Computed values

Task: estimate the PBEsol (partly with r²SCAN force constants) + T-matrix and Boltzmann transport result for H replacing O (H_O) in rhombohedral ZnInGaO4 [R3m] (ordered model, (1 Ga + 3 Zn)-coordinated O site, charge +1, no free-carrier scattering, 1e20 defects/cm³) (remark: the same calculation in r2SCAN missed its lab check on dopants that give free carriers; the defect's scattering is probably a little low; the real, disordered material conducts heat much less well).
Answer: 300 K lattice thermal conductivity k⊥c 20.8 W m-1 K-1 and lattice thermal conductivity along the c axis at 300 K 16.4 W m-1 K-1

Task: estimate the HSE06 (partly with r²SCAN force constants) + T-matrix and Boltzmann transport result for Bi replacing Si (Bi_Si) in β-SiC (charge +1, no free-carrier scattering, 1e20 defects/cm³) (remark: the same calculation in r2SCAN missed its lab check on dopants that give free carriers; the defect's scattering is probably a little low; from a small supercell, whose images affect the defect strongly).
Answer: lattice thermal conductivity at 300 K with defect scattering from force-constant changes only 385 W m-1 K-1

Task: estimate the PBEsol (partly with r²SCAN force constants) + T-matrix and Boltzmann transport result for Cl on As's site in zinc-blende GaAs [F-43m] (charge +2, no free-carrier scattering, 1e20 defects/cm³) (remark: the same calculation in r2SCAN missed its lab check on dopants that give free carriers).
Answer: κ_lat at 300 K with the defects modeled as pure mass disorder 33.5 W m-1 K-1

Q: What does HSE06 (partly with r²SCAN force constants) + T-matrix and Boltzmann transport give for In replacing Be (In_Be) in alpha-BeO (charge +1, no free-carrier scattering, 1e20 defects/cm³, averaged over directions) (remark: the same calculation in r2SCAN missed its lab check on dopants that give free carriers; the defect's scattering is probably a little low; from a small supercell, whose images affect the defect strongly)?
A: The κ_lat at 300 K with boundary scattering (L = 20 nm) is 44.6 W m-1 K-1, the κ_lat at 300 K with boundary scattering (L = 100 nm) is 93.4 W m-1 K-1 and the κ_lat at 300 K with boundary scattering (L = 1000 nm) is 134 W m-1 K-1.

Q: What does PBEsol (partly with r²SCAN force constants) + T-matrix and Boltzmann transport give for Ag replacing Ga (Ag_Ga) in hexagonal GaN (charge -2, no free-carrier scattering, 1e20 defects/cm³, averaged over directions) (remark: the same calculation in r2SCAN missed its lab check on dopants that give free carriers; the defect's scattering is probably a little low)?
A: The lattice thermal conductivity at 300 K with defect scattering from force-constant changes only is 98.9 W m-1 K-1.

Task: estimate the HSE06 (partly with r²SCAN force constants) + T-matrix and Boltzmann transport result for Ni replacing Mg (Ni_Mg) in periclase (MgO) (charge +2, no free-carrier scattering, 1e20 defects/cm³) (remark: the same calculation in r2SCAN missed its lab check on dopants that give free carriers; the defect's scattering is probably a little low).
Answer: κ_lat at 300 K with boundary scattering (L = 20 nm) 17.0 W m-1 K-1, κ_lat at 300 K with boundary scattering (L = 100 nm) 26.8 W m-1 K-1 and κ_lat at 300 K with boundary scattering (L = 1000 nm) 36.4 W m-1 K-1

Task: estimate the r²SCAN + T-matrix and Boltzmann transport result for Al replacing In (Al_In) in w-InN (neutral, averaged over directions) (remark: this method missed its lab check).
Answer: lattice contribution to the thermal conductivity at 300 K with 1 × 10¹⁷ defects per cm³ 118 W m-1 K-1, lattice thermal conductivity at 300 K for a defect concentration of 1 × 10¹⁸ cm⁻³ 116 W m-1 K-1, 300 K lattice thermal conductivity at a defect density of 1E19 cm-3 103 W m-1 K-1, lattice thermal conductivity at 300 K for a defect concentration of 1 × 10²⁰ cm⁻³ 64.9 W m-1 K-1 and phononic thermal conductivity at 300 K with 1 × 10²¹ defects per cubic centimetre 25.1 W m-1 K-1

Task: estimate the HSE06 (partly with r²SCAN force constants) + T-matrix and Boltzmann transport result for Be replacing Si (Be_Si) in zinc-blende GeSi [F-43m] (ordered model, charge -2, no free-carrier scattering, 1e20 defects/cm³) (remark: the same calculation in r2SCAN missed its lab check on dopants that give free carriers; the change in the bonds probably reaches beyond the atoms calculated; the real, disordered material conducts heat much less well).
Answer: κ_lat at 300 K with the defects modeled as pure mass disorder 123 W m-1 K-1 and lattice thermal conductivity at 300 K with defect scattering from force-constant changes only 101 W m-1 K-1